DFT results

Cs<sub>2</sub>CdPtCl<sub>6</sub> [I4/mmm] was studied in HSE06 hybrid DFT, where its computed least direct gap equals 2.83 eV.